zinc-blende GaSb, uniaxial ε_[111] = +3%, ε$_{⊥}$ = 0 by PBEsol → frequency of the lowest Γ-point optical mode (negative values denote imaginary frequencies) 206.7 1/cm
Au$_{4}$NBr (P$\bar{4}$3m) by PBEsol → mean atomic volume 22.1 Å³ per atom
Nb$_{2}$YLaO$_{8}$ (C2), shear strain of +2.25% between the [001] and [010] directions by optB88-vdW (remark: doubtful) → electron band mass 1.42 m₀
PtTe$_{2}$, 2D sheet, biaxial strain ε$_{∥}$ = +4% by PBEsol (remark: doubtful) → E$_{strain}$ 37.81 meV atom⁻¹